First-principles data

aluminum nitride, gallium–vacancy defect pair (Ga_Al–V_N), charge -2, spin 1/2, about Cs symmetry, nucleus: Al with 3 N at 1.94 to 1.96 Å, 2.71 Å from the atom with the most spin, mean of 2 alike / r²SCAN on HSE06 geometries / ²⁷Al quadrupolar coupling constant: 6.20 MHz / Voronoi atomic spin population ρ: 0.169 electrons
alpha-alumina, calcium–vacancy defect pair (Ca_Al–V_Al), charge -3, spin 1/2, about C1 symmetry, nucleus: Al with 6 O at 1.79 to 1.99 Å, 1.79 Å from the atom with the most spin / PBEsol on HSE06 geometries / ²⁷Al quadrupolar coupling constant: -7.55 MHz / Voronoi atomic spin population ρ: -0.001 electrons